Computed values

| Compound | System | Method | Remark | Result |
|---|---|---|---|---|
| Si–O bond cleavage in Si(OH)₃-OGa(OH)₂(H₂O) (gallium silicate cluster model) by H₃PO₄ in aqueous solution | explicit solvation by 3 further H2O, 1 mol dm⁻³ etchant, by an associative mechanism | ωB97M-V/C-PCM//B3LYP-D4 | this method missed its lab check; in ωB97M-V/SMD it lies below a neighboring minimum, so is no barrier from that side; includes the metal's uptake of water; the metal may hold too few waters; forms with a further bridge, which can be much lower, were left out | Gibbs energy of the second transition state relative to the separated reactants (Si-O breaks, 25 °C) 32.7 kJ/mol |
| aqueous cleavage of the Si-N bond of Si(NHSiH3)2(OH)-NHSiH3 (a cluster model of silicon nitride) by water (helped by NH4⁺) | explicit solvation by 3 further H2O, 1 mol dm⁻³ etchant, by an associative mechanism | ωB97M-V/SMD//B3LYP-D4 | this method missed its lab check; in ωB97M-V/SMD it lies below a neighboring minimum, so is no barrier from that side | Gibbs energy of the second transition state relative to the separated reactants (Si-N breaks, 25 °C) 36.1 kJ/mol |
| aqueous cleavage of the Si-O bond of Si(OSi(OH)3)2(OH)-OSi(OH)3 (a cluster model of SiO2) by HF | explicit solvation by 3 further H2O, 1 mol dm⁻³ etchant, by an associative mechanism | ωB97M-V/SMD//B3LYP-D4 | this method missed its lab check; in ωB97M-V/SMD it lies below a neighboring minimum, so is no barrier from that side | Gibbs energy of the second transition state relative to the separated reactants (Si-O breaks and H transfer, 25 °C) 48.4 kJ/mol |
| aqueous-phase Si–Cl scission of SiH₃-Cl by HF | explicit solvation by 3 further H2O, 1 mol dm⁻³ etchant, by an associative mechanism | DLPNO-CCSD(T)/CBS//B3LYP-D4 plus ωB97M-V/SMD solvation | this method missed its lab check; no saddle was found, so a constrained structure stands in for it | Gibbs energy of the second transition state relative to the separated reactants (Si-Cl breaks, 25 °C) 42.7 kJ/mol |
| Si–Si bond scission by OH⁻ in water for the silicon model cluster Si(OH)₃–SiH₃ | no further explicit waters, etchant at 1 mol/L, associative path | PBE0-D3(BJ)/SMD//B3LYP-D4 | this method missed its lab check; in ωB97M-V/SMD it lies below a neighboring minimum, so is no barrier from that side; with so few waters the separated reactants lie too high, so the etchant seems too reactive | Gibbs energy of the second transition state relative to the separated reactants (Si-Si breaks, 25 °C) -40.0 kJ/mol |
| Si nitride Si-N scission by HF (Si(NH₂)₃-NHSiF₃ cluster, aqueous phase) | explicit solvation by 3 further H2O, 1 mol dm⁻³ etchant, by an associative mechanism | r2SCAN-D4/SMD//B3LYP-D4 | this method missed its lab check; in ωB97M-V/SMD it lies below a neighboring minimum, so is no barrier from that side | Gibbs energy of the second transition state relative to the separated reactants (2 H transfers, 25 °C) -33.9 kJ/mol |
| Sn–O bond cleavage in Sn(CH₃)(OH)₂-OSn(OH)₂CH₃ (tin-oxo photoresist cluster model) by HCl in aqueous solution | extra explicit H2O: 3, etchant: 1 mol/L, preassociated, pathway: metal binds incoming ligand first | LC-ωPBE-D3(BJ)/SMD//B3LYP-D4 | this method missed its lab check; the vibrations don't confirm a saddle; includes the metal's uptake of water; the metal may hold too few waters; forms with a further bridge, which can be much lower, were left out | Gibbs energy of the second transition state relative to the separated reactants (Sn-O breaks, 25 °C) -48.2 kJ/mol |
| aqueous F⁻ attack on cluster-modeled low-k organosilicate (SiF₃-CH₃) with Si-C bond rupture | 1 further explicit water, etchant at 1 mol/L, associative path | ωB97M-V/SMD//B3LYP-D4 | this method missed its lab check; the vibrations don't confirm a saddle; with so few waters the separated reactants lie too high, so the etchant seems too reactive | Gibbs energy of the second transition state relative to the separated reactants (Si-O forms, 25 °C) -12.4 kJ/mol |